Calculations on the (101) surface of CaZr4Zn5 [P4/mmm] (9.9 Å film) with HSE yield a work function of 3.60 eV.